DFT results

HSE06 with spin–orbit coupling gives valence-band holes in monoclinic SrF4 [C2/m, monoclinic] a thermopower S with 1e+18 carriers/cm³ at 600 K of 839 μV/K, a thermopower S with 1e+19 carriers/cm³ at 600 K of 640 μV/K, a thermopower S with 1e+20 carriers/cm³ at 600 K of 442 μV/K and a thermopower S with 1e+21 carriers/cm³ at 600 K of 248 μV/K.

r2SCAN with spin–orbit coupling gives holes in SrO2 [Pnma] a thermopower S with 1e+18 carriers/cm³ at 600 K of 802 μV/K, a thermopower S with 1e+19 carriers/cm³ at 600 K of 604 μV/K, a thermopower S with 1e+20 carriers/cm³ at 600 K of 407 μV/K and a thermopower S with 1e+21 carriers/cm³ at 600 K of 219 μV/K.

HSE06 with spin–orbit coupling gives negative charge carriers (e⁻) in tetragonal RhNiAs [P4/nmm, tetragonal] a thermopower S with 1e+18 carriers/cm³ at 600 K of -11 μV/K, a thermopower S with 1e+19 carriers/cm³ at 600 K of -11 μV/K, a thermopower S with 1e+20 carriers/cm³ at 600 K of -10 μV/K and a thermopower S with 1e+21 carriers/cm³ at 600 K of -9 μV/K.

r2SCAN with spin–orbit coupling gives negative charge carriers (e⁻) in rhombohedral SnIn2MgO6 [R3, rhombohedral] a thermopower S with 1e+18 carriers/cm³ at 600 K of -406 μV/K, a thermopower S with 1e+19 carriers/cm³ at 600 K of -215 μV/K and a thermopower S with 1e+20 carriers/cm³ at 600 K of -72 μV/K.